Simulation summary

* SrCa4Ni18 (R3m): r²SCAN theoretical density 6.32 g cm⁻³, energy relative to the most stable decomposition products 51 meV/atom, cohesive energy 4.12 eV/atom, electronic density of states at the Fermi level N(E_F) 0.69 per eV per atom
* TlIn3P4 (P-43m): HSE06 computed smallest valence-to-conduction band separation at the same k-point 0.91 eV
* PtTh2N2 (P-3m1): r²SCAN+rVV10 magnetization M 0.00 μB/atom
* CaNiGe (Pnma): r²SCAN magnetization M 0.00 μB/atom